DFT results

4H-SiC, Be-P pair (Be(Si)–P(Si)), 4H polytype, charge 0, spin 1/2, on the hexagonal site of Si and the quasi-cubic site of Si, about C1 symmetry, nucleus: Si with 4 C at 1.86 to 1.90 Å, 1.86 Å from the atom with the most spin, the 3rd highest in isotropic coupling's size of 3 such / r²SCAN on HSE06 geometries (remark: the isotropic part lacks core polarization) / ²⁹Si a_iso: 24.1 MHz / ²⁹Si anisotropic HFCC A_aniso (A∥ = A_iso + 2A_aniso): 0.44 MHz
diamond cubic Si [Fd-3m], Pt-Sb pair (Pt(Si)–Sb(Si)), charge 0, spin 1/2, about Cs symmetry, nucleus: Si with 1 Pt at 2.33 Å and 3 Si at 2.33 to 2.36 Å, 2.33 Å from the atom with the most spin / r²SCAN on HSE06 geometries (remark: the isotropic part lacks core polarization) / ²⁹Si a_iso: -113 MHz / ²⁹Si anisotropic HFCC A_aniso (A∥ = A_iso + 2A_aniso): -23.7 MHz
monoclinic ZrO2 [P21/c], Si on Zr's site next to interstitial O, charge -1, spin 1/2, about C1 symmetry, nucleus: Si with 4 O at 1.63 to 1.65 Å, part of the defect, 1.63 Å from the atom with the most spin / PBEsol on HSE06 geometries (remark: this charge is never the stable one; the isotropic part lacks core polarization) / ²⁹Si a_iso: 4.79 MHz / ²⁹Si anisotropic HFCC A_aniso (A∥ = A_iso + 2A_aniso): -2.25 MHz
beta-Si3N4, substitutional Y on the Si site (Y(Si)), charge -2, spin 1/2, about Cs symmetry, nucleus: Si with 4 N at 1.72 to 1.73 Å, 7.54 Å from the atom with the most spin / PBEsol on HSE06 geometries (remark: this charge is never the stable one; the isotropic part lacks core polarization) / ²⁹Si a_iso: -14.7 MHz / ²⁹Si anisotropic HFCC A_aniso (A∥ = A_iso + 2A_aniso): -0.62 MHz
alpha-quartz SiO2 [P3221], Hf on Si's site next to Zr on Si's site, charge -1, spin 1/2, about C1 symmetry, nucleus: Si with 4 O at 1.58 to 1.63 Å, 5.16 Å from the atom with the most spin / HSE (remark: a lower, rearranged state exists; the isotropic part lacks core polarization) / ²⁹Si a_iso: -10.6 MHz / ²⁹Si anisotropic HFCC A_aniso (A∥ = A_iso + 2A_aniso): -0.73 MHz
zircon-type ZrSiO4, Zr-site vacancy (V(Zr)), charge -1, spin 1/2, about C1 symmetry, nucleus: Si with 4 O at 1.58 to 1.66 Å, 3.25 Å from the atom with the most spin / PBEsol on HSE06 geometries (remark: this charge is never the stable one; the state is in doubt; the isotropic part lacks core polarization) / ²⁹Si a_iso: 3.50 MHz / ²⁹Si anisotropic HFCC A_aniso (A∥ = A_iso + 2A_aniso): -0.24 MHz
zinc-blende GaAs [F-43m], O-Si pair (O(As)–Si(Ga)), charge -1, spin 1/2, about Cs symmetry, nucleus: Si with 1 O at 1.60 Å and 3 As at 2.37 to 2.50 Å, part of the defect, 3.8 Å from the atom with the most spin / HSE (remark: this charge is never the stable one; rough, as it's sensitive to the k-mesh; the isotropic part lacks core polarization) / ²⁹Si a_iso: 0.50 MHz / ²⁹Si anisotropic HFCC A_aniso (A∥ = A_iso + 2A_aniso): 0.13 MHz
zircon-type HfSiO4, substitutional Sb on the Hf site (Sb(Hf)), charge -2, spin 1/2, about D2d symmetry, nucleus: Si with 4 O at 1.61 to 1.65 Å, 3.03 Å from the atom with the most spin, mean of 2 alike / HSE (remark: this charge is never the stable one; the isotropic part lacks core polarization) / ²⁹Si a_iso: 4.32 MHz / ²⁹Si anisotropic HFCC A_aniso (A∥ = A_iso + 2A_aniso): -0.17 MHz
zinc-blende Si0.5Ge0.5 [F-43m], Co at an interstitial site (Co(i)), an ordered alloy, charge 0, spin 3/2, about Td symmetry, nucleus: Si with 4 Ge at 2.40 Å, 7.21 Å from the atom with the most spin, mean of 4 alike / PBEsol on HSE06 geometries (remark: not a gapped ground state in this method; the isotropic part lacks core polarization) / ²⁹Si a_iso: -2.62 MHz / ²⁹Si anisotropic HFCC A_aniso (A∥ = A_iso + 2A_aniso): -0.06 MHz
sinoite (Si2N2O), F-N pair (F(O)–N(O)), charge +1, spin 1/2, about Cs symmetry, nucleus: Si with 1 O at 1.62 Å and 3 N at 1.71 to 1.74 Å, 4.18 Å from the atom with the most spin, mean of 2 alike / r²SCAN on HSE06 geometries (remark: the isotropic part lacks core polarization) / ²⁹Si a_iso: -3.48 MHz / ²⁹Si anisotropic HFCC A_aniso (A∥ = A_iso + 2A_aniso): -0.55 MHz
corundum (Al2O3), Si-Si pair (Si(Al)–Si(Al)), charge -1, spin 1/2, about C3 symmetry, nucleus: Si with 3 O at 1.63 Å and 1 Si at 2.15 Å, part of the defect, 2.15 Å from the atom with the most spin / DD-PBE0 on HSE06 geometries (remark: this charge is never the stable one; the isotropic part lacks core polarization) / ²⁹Si a_iso: -6.10 MHz / ²⁹Si anisotropic HFCC A_aniso (A∥ = A_iso + 2A_aniso): -1.08 MHz
A-type La2O3, F-Si pair (F(O)–Si(La)), charge +1, spin 1/2, on the O site with 6 La at a mean 2.73 Å, about C1 symmetry, nucleus: Si with 4 O at 1.65 to 1.68 Å, part of the defect, 3.97 Å from the atom with the most spin / HSE (remark: this charge is never the stable one; the cell is far too small for this state; the isotropic part lacks core polarization) / ²⁹Si a_iso: -15.4 MHz / ²⁹Si anisotropic HFCC A_aniso (A∥ = A_iso + 2A_aniso): -0.33 MHz